Simulation summary

clean (110)-oriented NiAl surface, surface Ni atom (bonded to 6 Al and 4 Ni, and to Mg of the adsorbate; 0.1 Å below the adsorbate-free surface's top heavy atom; one of 2 alike) beside intact adsorbed MgCp2, adsorption density 1.08 nm⁻² by r2SCAN+rVV10 (remark: partly dissociated, with a bond stretched by over 18%) → minimum Ni–Al bond length 2.40 angstrom, length of the longest nickel–aluminum bond 2.50 angstrom, shortest Ni–Ni bond 2.75 angstrom, longest Ni–Ni bond 2.92 angstrom, d(Ni–Mg_ads) 2.87 angstrom